Calculations on a neutral N vacancy (site 2 of 4) in Zr8N7 [C2/m] (30-atom cell) with BLYP yield a density of states within about 0.4 eV of the Fermi level of 0.368 states/eV per atom. With HSEsol, we obtain for a (1 1 0)-oriented Hf4ZrC5 surface [I4/m, No. 87] (10.3 Å slab) a calculated band gap of 0.00 eV. With PBEsol, we obtain for a (1 1 0)-oriented Cs2KCrBr6 surface [Fm-3m, No. 225] (11.8 Å slab) a surface energy of 0.17 J/m2. With HSE06, we obtain for In3Ga2Te5 [I4/mmm, No. 139] (remark: doubtful: it includes the strain energy of another functional's geometry) a formation energy of -0.29 eV/atom.